DFT results

Crystal & Space group & System & Functional & Local magnetic moment on Mn in the most stable configuration [μ_B] \\
\hline
W2C & P-31m, No. 162 & manganese diffusion via vacancies, on W's site, paired with a vacancy of W & PBEsol on r²SCAN geometries & 2.04 \\